Simulation summary

formula & space group & system & functional & E$_f$ [eV/atom] \\
\hline
hafnium zirconium vanadium selenide HfZrVSe$_6$ & - & ultrathin sheet & PBE & -1.08 \\
intermetallic PdCuAl$_4$ & P4/mmm & - & MACE-MPA-0 (machine-learned potential) & -0.26 \\